First-principles data

RPA@PBEsol gives tetragonal VRu$_3$ (space group I4/mmm) (remark: doubtful: it includes the strain energy of another functional's geometry) a formation energy of -0.07 eV per atom. DFT (r2SCAN) predicts that monoclinic Hg$_2$Zn$_4$SSe$_5$ (space group Cm) has a formation energy of -0.63 eV per atom.